DFT results

[r²SCAN] LiMo2N3 (#194): ρ_calc = 6.96 g cm⁻³, energy above the lowest-energy combination of other phases = 26 meV atom⁻¹, E_coh per atom = 5.30 eV per atom, density of states at the Fermi level = 0.21 per eV per atom
[r²SCAN] Mn4FeCoAs4 (#23): cell volume per atom = 19.1 Å^3/atom
[r²SCAN] ZrAuTl (F-43m): formation enthalpy = -0.36 eV per atom
[r²SCAN] Be2SnGeP4 (P-4m2): ρ_calc = 3.69 g cm⁻³, energy above the lowest-energy combination of other phases = 21 meV atom⁻¹, E_coh per atom = 3.83 eV per atom
[r²SCAN] Ag2ZnSiO4 (#7): magnetic moment per atom = 0.00 μ_B/atom
[r²SCAN] ReMn2B (Cmcm), (023) surface: work function Φ = 4.66 eV
[r²SCAN] DyCdGa (#186): lowest principal value of ρ_e-ph at 300 K from the r2SCAN functional = 17.25 micro-ohm cm, maximum-to-minimum directional resistivity ratio from the r²SCAN functional = 3.35, phonon contribution to the resistivity at 77 K (Ziman formula, r2SCAN meta-GGA) = 4.16 micro-ohm cm, temperature coefficient of the phonon-limited resistivity at 300 K in r2SCAN = 0.351 % per K, τ_Drude (300 K, r2SCAN) = 43.7 fs, ħω_p (r²SCAN) = 2.23 eV
[a search for other structures (r2SCAN, from learned potentials' guesses)] ZrHgTl6 (#99): relative energy of the lowest competing CSP structure (this crystal = 0) = 2 meV atom⁻¹
[r²SCAN] YHf2N3 (#139): magnetic moment per atom = 0.00 μ_B/atom
[r2SCAN+rVV10] La2RhCN2 (Immm): formation enthalpy = -0.83 eV per atom
[r²SCAN] Pd2CuSn4 (#166): rigidity modulus = 30 GPa, elastic modulus = 81 GPa
[r²SCAN] MgSnF6 (R-3): incompressibility = 22 GPa
[r2SCAN+rVV10] Na2InAlGe4 (#9), (11-1) surface plane (remark: may be polar): surface energy per unit area = 0.82 J/m^2
[r2SCAN+rVV10] Au4Sn (#166): magnetic moment per atom = 0.00 μ_B/atom
[r2SCAN+D4] GaSiS (R-3m), (0001) surface: surface energy per unit area = 0.12 J/m^2
[r2SCAN+rVV10] HfTi3O8 (P-4m2), (112) surface: surface energy per unit area = 1.22 J/m^2
[r²SCAN] GdAu3O6 (#12) (remark: the magnetic order is undecided): largest atomic magnetic moment = 6.86 Bohr magnetons, volume magnetization μ_0M = 0.57 T, energy advantage of parallel spin alignment over the best alternative arrangement = 0.0 meV per magnetic atom
[r2SCAN, from the Fermi surface] AlB2-type hafnium diboride (#191): average plasma frequency ω_p = 4.86 eV
[r²SCAN] strontium titanium trioxide (SrTiO3) (#161), (11-20) surface plane: surface energy per unit area = 1.17 J/m^2
[r2SCAN+rVV10] YCoWO6 (#33): incompressibility = 198 GPa
[r2SCAN+U] Na3AgCu4O8 (#25): formation enthalpy = -0.95 eV per atom
[r²SCAN] MgZr6Al3C8 (Pm): cell volume per atom = 12.5 Å^3/atom
[Boltzmann equation in r2SCAN] MgAl2GeN4 (#121), temperature: 500: average lattice thermal conductivity at 500 K from the Boltzmann transport equation with r2SCAN = 48.76 W/m-K, 500 K lattice thermal conductivity (LTC) in the lowest-κ direction from r2SCAN Boltzmann transport calculations = 47.50 W/m-K, lattice thermal conductivity anisotropy ratio κ_max/κ_min at 500 K (BTE, r2SCAN) = 1.04, average relative linewidth ⟨Γ/ω⟩ at 500 K from the r2SCAN phonon Boltzmann equation = 0.50 %, fraction of the phonon thermal conductivity carried by interband tunneling at 500 K (r2SCAN BTE) = 0.56 %
[r²SCAN] Si(BO3)F (#146) (remark: without LO-TO splitting): highest Γ-point phonon frequency = 1317 cm-1